| Compound | Case | Theory | Remark | Result |
|---|---|---|---|---|
| adsorbed CH2CNH on the Ni-terminated (100) surface of δ-Ni2Si (axis convention b < a < c) | - | detailed balance with unit sticking on rev-vdW-DF2 | this method missed its lab check on binding energies | log10 of the rate constant for desorption in s⁻¹ at 200 °C -3.0; log10 of the rate constant for desorption in s⁻¹ at 300 °C 0.6; log10 of the rate constant for desorption in s⁻¹ at 400 °C 3.1 |
| the gas-phase dissociative ionization e⁻ + AsHMe → AsH + CH3⁺ + 2 e⁻ | - | CCSD(T)//ωB97X-D3(BJ) | not checked against measurements | 0 K thermochemical limit for the reaction 12.24 eV |
| amorphous InGaZnO4 | Zn atom (neighbours O at 1.99, 2.01 and 2.01 Å; nearest metal Zn at 2.65 Å; 1.86 Å from the defect) with the most spin in its sphere at an O vacancy (charge +1; the missing O was bonded to 1 Ga and 3 Zn; nearest metals Zn at 1.8 Å, Zn at 1.9 Å, Zn at 2.6 Å, Ga at 3.0 Å and In at 3.4 Å) | DFT-r2SCAN | not checked against measurements; a learned potential made the glass; the isotropic part lacks core polarization; this form is never the stable one in HSE06 | isotropic ⁶⁷Zn hyperfine coupling constant 361 MHz; principal ⁶⁷Zn HFCC (smallest in magnitude) 351 MHz; ⁶⁷Zn hyperfine principal value (intermediate in magnitude) 352 MHz; largest-magnitude principal value of the ⁶⁷Zn hyperfine tensor 380 MHz |
| Ge | S–H complex (S_{Ge}–H_{i}), at the measured lattice, charge +1, atom: S with 3 Ge at 2.39 Å, part of the defect | r2SCAN ΔSCF | such values missed their lab check, which had only other elements; one k-point can split like atoms by about 0.3 eV | S 2p core-level binding energy shift relative to substitutional S on the Ge site in charge state 0 0.21 eV; initial-state contribution to the S 2p core-level shift relative to substitutional S on the Ge site in charge state 0 0.14 eV; final-state component of the S 2p CLS (vs. S_Ge with q = 0) 0.07 eV |